Simulation summary

formula  space group  method  result
ZnSiTeO6  P42nm  r2SCAN  density-of-states mass of the electrons 0.34 mₑ; density-of-states mass of the holes 2.30 mₑ; electrons' least distance to the next band, among the states near their edge 1.26 eV; electron mass in the lightest direction 0.33 mₑ; electron mass in the heaviest direction 0.37 mₑ; distance from the electrons' edge to the other spin's 0.00 eV
lanthanum nickel hafnium oxide (La2NiHfO6)  P21/c  r2SCAN+U+rVV10, without spin-orbit coupling, at 300 K  density-of-states mass of the electrons 11.29 mₑ; density-of-states mass of the holes 13.77 mₑ